* beta-Si₃N₄ (No. 176), Sn substitutional on Si (Sn_Si), defect charge -2, off-center Sn resembling an interstitial next to a vacancy, scattering by free carriers excluded, 1e20 defects per cm³: PBEsol (partly with r2SCAN force constants) + T-matrix and Boltzmann transport (remark: the same calculation in r2SCAN missed its lab check on dopants that give free carriers; the defect's scattering is probably a little low; this method makes the pure crystal's conductivity far too high) mean phonon-defect scattering rate (2 THz) 5.6 ns⁻¹, mean phonon-defect scattering rate (3 THz) 330 ns⁻¹, mean phonon-defect scattering rate (4 THz) 72 ns⁻¹, mean phonon-defect scattering rate (6 THz) 160 ns⁻¹, mean phonon-defect scattering rate (8 THz) 210 ns⁻¹, mean phonon-defect scattering rate (12 THz) 160 ns⁻¹
* gas-phase reaction ScCl2 → ScCl + Cl: a collision-limit estimate on r2SCAN-D4//PBE0-D3(BJ) (remark: not checked against measurements; a ground state's spin is unsure) log10 of an upper bound on the high-pressure rate constant in s⁻¹ (200 °C) -40.3, log10 of an upper bound on the high-pressure rate constant in s⁻¹ (300 °C) -30.6, log10 of an upper bound on the high-pressure rate constant in s⁻¹ (400 °C) -23.8
* an O vacancy near the interface of amorphous Al2O3 on amorphous InGa3Zn2O8, 1.3 Å into the amorphous Al2O3 from interface 2, total charge +2, reaction: H in the O vacancy + H on a nearby anion → the vacancy + H2: r2SCAN (remark: one path at one site in one model; the reactants have a lower arrangement; not checked against measurements) forward barrier 0.74 eV, reaction energy (final less initial state) 0.33 eV
* amorphous HfO2 with 6.7 OH per nm², bis(cyclopentadienyl)dimethylhafnium adsorbed on a full inhibitor layer of acetic acid (bound by AcOH + OH* → C2H3O2* + H2O; 6.7 per nm²), 1.19 nm² cell, gas at 10 Pa: transition-state theory on ωB97M-V//r2SCAN+rVV10 (remark: not checked against measurements; one patch of a glass that a learned potential made; with estimated vibrations) log10 of the equilibrium fractional coverage by the intact molecule, ignoring reactions (250 °C) -5.7
* adsorbed H atom on Si-precovered Ir(111), Si precoverage 15.5 × 10¹⁴ cm⁻², cell cross-section 1.61 nm^2: rev-vdW-DF2 net Bader charge on the adsorbate -0.58 e, work function change on adsorption -0.07 eV, highest harmonic wavenumber of the adsorbate 2114 cm-1
* gas-phase dissociative ionization e⁻ + GaMe3(NHMe2) → GaMe3⁺ + HNMe2 + 2 e⁻: PBE0-D3(BJ)//ωB97X-D3(BJ) (remark: not checked against measurements) thermochemical threshold energy at 0 K 9.28 eV
* oxygen vacancy (V_O) close to the interface between amorphous HfO₂ and amorphous In₂O₃, 2.0 Å into the amorphous HfO2 from interface 1, total charge +1, reaction: H in the O vacancy → the vacancy + H on a nearby anion: HSE06 (remark: one path at one site in one model; the products have a lower arrangement; not checked against measurements) reverse barrier 1.01 eV, reaction energy (final less initial state) 0.54 eV
* gas-phase dissociative electron attachment e⁻ + Ta(OEt)4 → Ta(OEt)3 + OEt⁻: B2GP-PLYP-D3(BJ)//ωB97X-D3(BJ) (remark: not checked against measurements) thermochemical threshold energy at 0 K 2.23 eV
* metal-insulator-metal stack (amorphous HfO₂, TiN(001) electrodes, O excess of 5.2 atoms/nm²), Hf atom (bonded to 8 O at 2.07 to 2.42 Å; 3.3 Å into the amorphous HfO2 from the electrode's outer plane) in a stack: PBEsol ΔSCF on r2SCAN geometries (remark: atoms' shifts narrowly missed their lab check; one small model of the interface; the stack has a lower, rebuilt form; the shift's zero is unsure by a few tenths of an eV; the frozen core made Hf's shifts 21% too large in test molecules) core-level Hf 4f binding-energy shift (relative to the mean line 3 to 5.5 Å from the metal in the amorphous HfO2) 0.57 eV, initial-state part of the Hf 4f shift (relative to the mean line 3 to 5.5 Å from the metal in the amorphous HfO2) 0.76 eV, final-state (screening) part of the Hf 4f shift (relative to the mean line 3 to 5.5 Å from the metal in the amorphous HfO2) -0.19 eV
* hydrolytic cleavage of the zirconium–oxygen bond of the ZrO₂ model compound Zr(OH)₃-OZr(OH)₃ facilitated by aqueous NH₃, with 3 extra water molecules treated explicitly, 1 mol L⁻¹ etchant, via hydrolysis: r2SCAN-D4/SMD//B3LYP-D4 (remark: this method missed its lab check; in ωB97M-V/SMD it lies below a neighboring minimum, so is no barrier from that side; includes the metal's uptake of water; the metal may hold too few waters; forms with a further bridge, which can be much lower, were left out) Gibbs energy of the transition state relative to the separated reactants (Zr-O breaks, 25 °C) -26.3 kJ/mol
* gaseous SiMe3(OCH2CF3), name: trimethyl(2,2,2-trifluoroethoxy)silane: ωB97M-V//ωB97X-D3(BJ) change in the cation's energy on relaxing from the neutral's geometry -0.69 eV
* gaseous Os(CO)3: PBE0-D3(BJ) energy of the triplet relative to the singlet 36.7 kJ/mol
* reaction in which water breaks the Si-H bond of aqueous SiH₂F-H, in neat water with 3 additional explicit waters, associative route: DLPNO-CCSD(T)/CBS//B3LYP-D4 plus ωB97M-V/SMD solvation (remark: this method missed its lab check; in ωB97M-V/SMD it lies below a neighboring minimum, so is no barrier from that side) Gibbs energy of the second transition state relative to the separated reactants (2 H transfers, 25 °C) 75.0 kJ/mol
* gas-phase bond fission of SiHFClI yielding SiHClI + F: r2SCAN-D4//ωB97X-D3(BJ) (remark: not checked against measurements) bond dissociation energy at 0 K 6.31 eV
* single Pd_Si defect 0.5 Å beneath the Si-terminated t-MoSi₂(112) surface: rev-vdW-DF2 height of Pd above the clean surface's top atoms -0.02 Å, displacement of Pd from the lattice site 0.46 Å, distance from Pd to the nearest Si 2.38 Å, distance from Pd to the nearest Mo 2.80 Å, Bader charge of Pd -0.63 e, largest displacement of a host atom 0.50 Å
* gaseous RuI, name: ruthenium monoiodide: CCSD(T)//ωB97X-D3(BJ) (remark: not checked against measurements) vertical ionization energy 7.76 eV, adiabatic ionization energy 7.77 eV, adiabatic electron affinity 1.68 eV
* Si–Si bond rupture on H₂O attack in aqueous medium (silicon represented by the cluster Si(SiH₃)₂(OH)–SiH₃), in pure water, 6 extra waters treated explicitly, associative pathway other than the most favorable one found: r2SCAN-D4/SMD//B3LYP-D4 (remark: this method missed its lab check) Gibbs energy barrier at 25 °C (largest rise from the reactants or any minimum reached first) 97.7 kJ/mol
* amorphous SiO₂ surface bearing 4.1 OH per square nanometer, etch step (*O)2Si(OH)2 + H2O(g) → (*O)Si(OH)3 + *OH (H2O breaking the Si-O back bond; once the site has reacted with 1 H2O), four-coordinate Si site, Si-O = 1.62/1.63/1.63/1.64 Å in the initial state, 1.63 Å bond dissociates, 1.45 nm² periodic cell: transition-state theory on r2SCAN+rVV10 (remark: this method missed its lab check on barriers; a higher saddle may lie on the way; one patch of a glass that a learned potential made; one site of one small amorphous model; the surface is metastable, as it has a lower form) log10 of the rate of crossing the barrier in s⁻¹ (from the gas at 1 Torr, per free site, 250 °C) -7.7, log10 of the rate of crossing the barrier in s⁻¹ (from the gas at 1 Torr, per free site, 600 °C) -3.8, log10 of the rate constant of crossing the barrier in s⁻¹ (from the adsorbed state, 25 °C) -16.2, log10 of the rate constant of crossing the barrier in s⁻¹ (from the adsorbed state, 250 °C) -3.9, log10 of the rate constant of crossing the barrier in s⁻¹ (from the adsorbed state, 600 °C) 2.6
* isolated system of one neutral tellurium atom and one neutral xenon atom, lowest-lying state found, measured from the free-atom dissociation limit: scalar-relativistic PBE0 (remark: not checked against measurements) interaction energy (0.8 Å apart) 802.2 eV, interaction energy (0.9 Å apart) 515.6 eV, interaction energy (1 Å apart) 334.8 eV, interaction energy (1.1 Å apart) 223.2 eV, interaction energy (1.2 Å apart) 152.9 eV, interaction energy (1.3 Å apart) 106.7 eV
* low-density a-InGaZnO₄ (ρ = 5.24 g/cm³), In atom (with a share of the trapped electrons; neighbours O at 2.13, 2.17 and 2.20 Å; nearest metal Zn at 2.58 Å; 2.58 Å from the defect) at interstitial H (charge -1; as a hydroxyl; nearest metals Ga at 2.4 Å, Zn at 2.5 Å, Zn at 2.5 Å, In at 2.6 Å and In at 3.1 Å): r2SCAN (remark: not checked against measurements; a learned potential made the glass; metals trap two of the electrons, and in HSE06 such forms are almost never as stable as charge +1; includes a lasting rearrangement of the glass; without the cell's charged background, about 0.2 eV higher per unit of positive charge; with the core hole its sign may differ) initial-state In 1s binding-energy shift (relative to its element's mean in the defect-free film) 0.17 eV, initial-state In 1s binding-energy shift (relative to the same atom without the defect) 0.15 eV
* non-crystalline In–Ga–Zn oxide with [In]:[Ga]:[Zn] = 3:1:2, Ga atom (bonded to 4 O; 3.87 Å from the defect) at an O vacancy holding one H (charge +1; as H on metal; the missing O was bonded to 4 In; nearest metals In at 2.1 Å, In at 2.3 Å, In at 2.3 Å, In at 2.5 Å and Ga at 3.5 Å): LAK on r2SCAN geometries (remark: such values missed their lab check; a learned potential made the glass) quadrupole coupling C_Q of ⁷¹Ga 12.2 MHz
* gaseous PhNMe2⁺, doublet, cation of: N,N-dimethylaniline: ωB97X-D3(BJ) Hirshfeld spin population on the N atom 0.35, Hirshfeld spin population on the C atom that bears no H 0.04, lowest Hirshfeld spin population on one CH group -0.05, highest Hirshfeld spin population on one CH group 0.26
* the reaction (CH3)2NNH2* → N(CH3)2* + NH2* on Ru(0001): rev-vdW-DF2 (remark: this method missed its lab check) activation barrier from the adsorbed reactant 0.34 eV, energy of the transition state relative to the gas-phase reactant -1.47 eV
* W5Si3 (I4/mcm), W on Si's site paired with interstitial Si, lowest such form found: RPBE + dilute-defect thermodynamics (remark: not checked against measurements) effective (Arrhenius) formation energy at 300 °C (stoichiometric crystal) 4.97 eV, effective (Arrhenius) formation energy at 300 °C (0.2 at.% excess Si) 5.32 eV, effective (Arrhenius) formation energy at 300 °C (0.2 at.% excess W) 4.83 eV